First-principles data

InGaZnO4 quenched into the amorphous state at 270 K ps⁻¹, Zn atom (bonded to 4 O; 3.28 Å from the defect) at interstitial H (charge -1; as H on metal; nearest metals Zn at 1.7 Å, In at 1.8 Å, Ga at 2.5 Å, Zn at 3.3 Å and Zn at 3.3 Å)
functional: LAK on r2SCAN geometries
remark: such values missed their lab check; a learned potential made the glass; usually not the lowest form at this charge
⁶⁷Zn quadrupolar coupling constant C_Q: -15.9 MHz